First-principles data

## HfB2 (P6/mmm, #191), W diffusing by the vacancy mechanism, substitutional on the Hf site, paired with V_Hf
RPBE on r²SCAN geometries results
remark: the same calculation in r2SCAN missed its lab check; may not be converged with the cell's size; a lower path may be missing
extrinsic diffusion activation energy (fixed vacancy concentration): 6.14 eV

## AlNi (Pm-3m, #221), vanadium diffusing by the vacancy mechanism, substitutional on the Al site, paired with V_Al
optB86b-vdW on r²SCAN geometries results
remark: the same calculation in r2SCAN missed its lab check
extrinsic diffusion activation energy (fixed vacancy concentration): 2.07 eV

## AlSc (Pm-3m, #221), Sb diffusing by the vacancy mechanism, substitutional on the Sc site, paired with V_Sc
PBEsol on r²SCAN geometries results
remark: the same calculation in r2SCAN missed its lab check; the whole cell distorts, so it may depend on the cell's size; may not be converged with the cell's size; an upper bound
extrinsic diffusion activation energy (fixed vacancy concentration): 0.64 eV

## RuSi (Pm-3m), Sb migration by the vacancy mechanism, starting from Sb on Ru's site and a vacancy of Ru, whose lowest pair has Sb moved to Si's site
RPBE on r²SCAN geometries results
remark: the same calculation in r2SCAN missed its lab check; may not be converged with the cell's size; an upper bound
extrinsic diffusion activation energy (fixed vacancy concentration): 2.31 eV

## Ru2Al3 (I4/mmm), Sn migration by the vacancy mechanism, starting from Sn on Ru's site and a vacancy of Ru, whose lowest pair has Sn moved to Al's site
optB86b-vdW on r²SCAN geometries results
remark: the same calculation in r2SCAN missed its lab check; an upper bound
extrinsic diffusion activation energy (fixed vacancy concentration): 2.88 eV

## AlOs (Pm-3m, #221), Pd diffusing by the vacancy mechanism, substitutional on the Os site, paired with V_Os
r2SCAN results
remark: this method missed its lab check; an upper bound
extrinsic diffusion activation energy (fixed vacancy concentration): 2.84 eV

## Ti2CN (I41/amd, #141), Ge diffusing by the vacancy mechanism, atomically ordered alloy, impurity substituting for titanium and paired with a vacant titanium site
optB86b-vdW on r²SCAN geometries results
remark: the same calculation in r2SCAN missed its lab check
extrinsic diffusion activation energy (fixed vacancy concentration): 3.71 eV

## IrSi (Pnma, #62), Rh diffusing by the vacancy mechanism, Rh_Si + V_Si start, lowest-energy pair with Rh on the Ir site, axes b < a < c
RPBE on r²SCAN geometries results
remark: the same calculation in r2SCAN missed its lab check; an upper bound
extrinsic diffusion activation energy (fixed vacancy concentration): 0.22 eV

## HfC (Fm-3m, #225), Zr diffusing by the vacancy mechanism, substitutional on the Hf site, paired with V_Hf
PBEsol on r²SCAN geometries results
remark: the same calculation in r2SCAN missed its lab check; a lower path may be missing
extrinsic diffusion activation energy (fixed vacancy concentration): 4.82 eV